Simulation summary

Crystal, Space group, Theory, Maximum local magnetic moment [μB], μ_0M_s [T], Magnitude of the spin polarization at the Fermi level [%], E(lowest non-FM order) − E(FM) [meV per magnetic atom]
Nb₃V, Fm3̄m, r2SCAN, 1.58, 0.00, 0.00, -51